When monoclinic Pt$_2$Pd$_8$Sn(001) surface (C2/m) (17.8 Å thick film) is calculated with PBEsol, the computed bandgap energy is 0.0 eV.
When a Pb-for-Sn substitution (PbSn) in zeta-Cu$_{10}$Sn$_3$ (P6$_3$/m) (1 of 6 replaced) is calculated with BEEF-vdW, the N(E) within ~0.4 eV of E$_F$ is 0.232 states/eV per atom.
We ran r2SCAN on MgLa2Y (C2/m) and found that its mean atomic volume is 33 Å3/atom.
We ran PBEsol on a neutral N self-interstitial ($\mathrm{N_{i}}$) in orthorhombic GaAlNP (Pmn2$_1$) (periodic cell with 32 atoms) (remark: doubtful: the moment doesn't fit the electron count, so bands are partly filled on this k-mesh) and found that its total spin magnetic moment of the cell is 0.780 Bohr magnetons and its maximum atom-resolved spin moment is 0.108 Bohr magnetons.
We ran MS-PBEl on Ir substituting for Nb (site 2 of 2) in NbSe2 (P63/mmc) (1 in 12) and found that its N(E) within ~0.4 eV of E$_F$ is 0.577 states/eV per atom.
When Tl substituting for Cd (site 1 of 5) in Cd5STe4 (Cm) (1 in 15) is calculated with r2SCAN, the cell parameter a is 7.917 Å, the b lattice parameter is 4.570 Å, the c-axis lattice parameter is 18.86 Å, the average of the 4 shortest interatomic distances from the doping site is 2.915 Å and the volume change per atom is 1.608 %.
We ran PBEsol on cubic Ta$_3$Zn$_2$N(001) surface (P4$_1$32) (3.5 Å thick film) and found that its specific surface energy is 3.0 J m⁻².
We ran PBEsol on a Cl-for-O substitution (ClO) in tetragonal Cs$_3$IrO$_4$ (I4/mmm) (1 of 16 replaced) (remark: doubtful: the moment doesn't fit the electron count, so bands are partly filled on this k-mesh) and found that its total spin magnetic moment of the cell is 5.194 Bohr magnetons and its maximum atom-resolved spin moment is 0.762 Bohr magnetons.